crystal	symmetry	system	method	remark	result
ordered Ga0.875Al0.125P0.875As0.125	Cm, No. 8	neutral P(Ga) center (site 3 of 7), 32-site supercell, all Δμ = 0 relative to the elemental phases	MACE-MPA-0 (machine-learned potential)	-	defect formation energy 2.25 eV
Al7P6As	Imm2, No. 44	Si(Al) center (site 1 of 4), 1 out of 14	BLYP	doubtful: it includes the strain energy of another functional's geometry	ΔE_sub 2.57 eV
C14 Laves phase Na2Ba	-	neutral v(Na) center (site 1 of 2), Ba-rich limit, 36-atom supercell	PET-OMAD-S (machine-learned potential)	-	defect formation energy 0.47 eV
Y3IrO(100) slab	Cmcm, No. 63	7.3 Å thick film	GGA-PBEsol	-	surface formation energy 1.23 J m⁻²
Nb11Mo	C2/m, No. 12	neutral v(Nb) center (site 2 of 5), supercell of 36 atoms	HSE	-	density of electronic states g(E) within roughly 0.4 eV on either side of the Fermi level 1.097 states/eV per atom
CoCl3	R-3, No. 148	free-standing 2D crystal, 1-layer-thick film	r2SCAN+rVV10	-	E_vac − E_VBM 7.19 eV
Ag9Cu	P4/m	(110) surface, 9.0 Å film	SCAN+rVV10	-	E_vac − E_F 4.34 eV
Sr2CoCuP2	P-6m2	(11-20) surface, 3.9 Å film	HSE	doubtful: it includes the strain energy of another functional's geometry	surface formation energy 0.65 J m⁻²